DFT results

Al2Ni3PdHf2 [P3m1, no. 156], -1% axial strain in the [11-20] direction by MACE-MPA-0 (machine-learned potential) → volume 15.1 Å³ per atom
Mn3Co2IrSi6 [C2/m] by PBEsol → volume 10.9 Å³ per atom
NiPtIr2 [P4/mmm, no. 123] by r2SCAN+rVV10 → energy of formation 0.09 eV per atom
CuAg [P4/mmm, no. 123], -2% axial strain in the [100] direction by AM05 (remark: doubtful) → mean Fermi velocity 11.47 10⁵ m/s
Li4UO5 [I4/m], +0.75% biaxial strain in the (001) plane by HSE06 (remark: without LO-TO splitting) → top optical phonon 748 cm⁻¹
L10 NiPt [P4/mmm] by v2-sregTM → net moment 0.54 μB per atom [experiment: NiPt (disordered, Fm-3m): saturation moment per atom = 0.25 μB (disordered, vibrating sample magnetometer)]
Zr2BAs [Cmcm, no. 63] by r2SCAN → density of states within about 0.2 eV of the Fermi level 0.361 states/eV per atom
Ga3Se3S [R-3m, no. 166] by SevenNet-0 (machine-learned potential) → elastic constant C44 13.44 GPa, Poisson's ratio (Hill average) 0.387, longitudinal speed of sound in a polycrystal 3.728 km/s, transverse speed of sound in a polycrystal 1.600 km/s, elastic Debye temperature 190.7 K
Fe2HfYCGe2 [Cm, no. 8], at 7.5 GPa by r2SCAN → volume 14.2 Å³ per atom
Ga5FeTa [P4/mmm, no. 123], under biaxial strain of -2.25% in the (001) plane, other dimensions fixed by r2SCAN → mean distance to the nearest neighbour 2.480 Å, shortest distance from Ta to its first shell of neighbours 2.782 Å, longest distance from Ta to its first shell of neighbours 2.791 Å
C28H30O2S2 [P-1, no. 2], at 1 GPa by r2SCAN+D3(BJ) → calculated smallest direct gap 0.831 eV
AuCsSe2 [P4/mbm, no. 127], at 1.5 GPa by PBEsol → calculated band gap 0.73 eV
CdCa3O4 [Pmmm, no. 47] by PBEsol → mean electron mass 0.34 electron masses
La2CaO4 [Fd-3m, no. 227], using the CaY2O4 cell parameters by HSE06 → Poisson's ratio (Hill average) 0.459, longitudinal speed of sound in a polycrystal 5.975 km/s, transverse speed of sound in a polycrystal 1.648 km/s, elastic Debye temperature 223.3 K
C4H10Br2CuN10 [P-1, no. 2] by r2SCAN+D3(BJ) → net moment 0.04 μB per atom
In2Ti6N [P4/mmm, no. 123] by PBEsol+DMFT → largest lasting moment of a d shell in the paramagnet 0.453 μB, largest instantaneous moment of a d shell 1.720 μB, mass enhancement of the quasiparticles 1.421